Calculations on a nearest-neighbor As_Si–H_i pair in α-quartz SiO2 in P3221, trigonal (charge -1, spin 1/2, about C1 symmetry, nucleus: O with 1 H at 0.97 Å and 1 Si at 1.60 Å, 3.01 Å from the atom with the most spin) with HSE06 (remark: this charge is never the stable one) yield a smallest-magnitude principal value of the ¹⁷O hyperfine tensor of -3.28 MHz, a ¹⁷O principal hyperfine coupling constant (middle by magnitude) of -3.44 MHz, an oxygen-17 hyperfine interaction tensor eigenvalue farthest from zero of -9.53 MHz and a core spin-polarisation contribution to A_iso(¹⁷O) of 1.41 MHz.
Calculations on a vacancy of Hf in HfO2 in Pca21 (charge -1, spin 1/2, about C1 symmetry, nucleus: O with 4 Hf at 2.14 to 2.29 Å, 2.48 Å from the atom with the most spin) with HSE06 (remark: the state is in doubt; the electron may be partly the host's own) yield a smallest-magnitude principal value of the ¹⁷O hyperfine tensor of 4.22 MHz, a ¹⁷O principal hyperfine coupling constant (middle by magnitude) of 4.32 MHz, an oxygen-17 hyperfine interaction tensor eigenvalue farthest from zero of -8.12 MHz and a core spin-polarisation contribution to A_iso(¹⁷O) of 3.06 MHz.